DFT results

LAK predicts that Ra1 Se2 (space group C2/c) (remark: doubtful) has a mean electron effective mass of 0.33 electron masses. LDA gives Mg4 S1 Se2 Te1 (space group P4̄m2) a mean electron effective mass of 0.19 electron masses.